Calculated properties

| formula | space group | method | interband ε2 (3 eV) | interband ε2 (5 eV) |
|---|---|---|---|---|
| TiSiAs | P4/nmm | r2SCAN | 24 | 16 |